[r²SCAN] a-InGaZnO4 cooled at a rate of 270 × 10¹² K/s, O atom (bonded to 1 In, 1 Ga and 1 Zn; 3.92 Å from the defect) at an O vacancy with one H 4.0 Å away (charge -1; as H on metal; the missing O was bonded to 2 In and 1 Ga; the metals nearest to the vacant site are Zn at 1.7 Å, In at 2.0 Å, In at 2.5 Å, Zn at 3.0 Å and Ga at 3.5 Å) (remark: such values missed their lab check; a learned potential made the glass; it may ionize in a larger cell; metals trap two of the electrons, and in HSE06 such forms are almost never as stable as charge +1): electric quadrupole coupling constant C_Q of the O-17 nucleus = 4.20 MHz, asymmetry parameter of the nuclear quadrupole interaction = 0.37
[r2SCAN+rVV10] Hf0.5Zr0.5O2 in the monoclinic P21/c phase with cation-site fractions of 3.12% Al and 3.12% Sc and a compensating O-site vacancy fraction of 1.56%, cell and ions relaxed to zero stress, single Hf15Zr15AlScO63 SQS cell (remark: not checked against measurements): energy relative to the polar o-phase (Pca2_1) = -38.7 meV per formula unit